compound, space group, case, functional, remark, result
Mo2NiPt, #47, -, TM, -, formation enthalpy -0.1 eV atom⁻¹
NbWSSe3, P3m1, "+1.6% biaxial strain in the (0001) plane, other dimensions held", rVV10, without LO-TO splitting, highest-frequency Γ mode without LO–TO splitting 350 cm⁻¹